r2SCAN+D3(BJ) predicts that Mo1 S3 Se1 W1 (space group P3m1, trigonal) (+2.4% biaxial strain in the (0001) plane, other dimensions held) has a hole mass (harmonic mean over directions) of 0.665 m_e, an energy relative to the unstrained cell of 17.77 meV/atom and a mean in-plane stress, positive in tension of 6.291 GPa.
r2SCAN meta-GGA predicts that Cd4 O4 P1 Y1 (space group P4/mmm, tetragonal) (+2.4% biaxial strain in the (001) plane, other dimensions held) has an energy relative to the unstrained cell of 14.64 meV/atom and a mean in-plane stress, positive in tension of 5.558 GPa.
rev-vdW-DF2 gives the tungsten molybdenum sulfide WMo3S8 (space group Imm2, orthorhombic) (remark: doubtful) a mean electron effective mass of 0.60 electron masses.
r2SCAN meta-GGA gives C3 N1 Ti4 (space group Pm-3m, cubic) (+3% uniaxial strain along [001]) (remark: without LO-TO splitting) a highest zone-center phonon frequency of 624 cm⁻¹.
DFT (PBEsol) predicts that the aluminum indium gallium oxide Al2InGaO6 (space group R3, rhombohedral) (on the lattice of Sc2InGaO6) has a mean electron effective mass of 0.21 electron masses.
DFT (PBE) predicts that 211 MAX phase Nb2AlC (+0.75% biaxial strain in the (0001) plane) has a volume of 15 Å³ per atom.
r2SCAN meta-GGA predicts that C1 Hf1 N1 Zr1 (space group Cm, monoclinic) (on the lattice of TiHfCN) has a density of states within about 0.2 eV of the Fermi level of 0.202 states/eV per atom.
DFT (PBEsol) gives Cu2GaBTe4 (space group I-4) a volume of 24 Å³ per atom.
r2SCAN meta-GGA predicts that an ultrathin sheet of S3 Sb2 (+2.4% biaxial strain in its plane) has a calculated smallest direct gap of 1.602 eV.
PBE+U gives GdAu9Si2 (space group I41/amd) a formation energy of -0.2 eV per atom.
DFT (PBEsol) gives the Pt-Cu-Ni compound PtCuNi (space group F-43m, cubic) (remark: without LO-TO splitting) a highest zone-center phonon frequency of 274 cm⁻¹.
GFN1-xTB (tight binding) gives a sheet of WS2 (+1% biaxial strain in its plane) a calculated smallest direct gap of 1.991 eV.
DFT (PBE) predicts that mawbyite (H2PbFe2As2O10) (-3% biaxial strain in the (100) plane) has a longest distance from As to its first shell of neighbours of 1.766 Å and a strain normal to the (100) plane of 2.416 %.
DFT (PBE) predicts that the magnesium palladium oxide Mg2Pd3O8 (space group P6_3mc, hexagonal) (+1.12% shear strain between [1-100] and [0001]) has a calculated band gap of 0.8 eV.
DFT (PBEsol) gives NiAs-type MnSe (+1% uniaxial strain along [1-100]) a largest spin moment on one atom of 3.926 μB.
GW (G0W0 from PBE) predicts that S2 Si1 (space group I-42d, tetragonal) (on the lattice of GeS2) has a calculated smallest direct gap of 4.775 eV.